First-principles data

formula & system & functional & remark & quadrupole coupling C_Q of ¹⁷O [MHz] \\
\hline
melt-quenched amorphous InGaZnO4 (quench rate 3 K/ps) & O atom (bonded to 3 In; 3.73 Å from the defect) at interstitial H (charge -1; as H on metal; nearest metals In at 1.8 Å, Zn at 1.9 Å, Zn at 2.1 Å, Zn at 2.3 Å and In at 3.2 Å) & HSE06 on r²SCAN geometries & such values missed their lab check; a learned potential made the glass; usually not the lowest form at this charge; includes a lasting rearrangement of the glass; the sign means little, as η is near 1 & 1.77 \\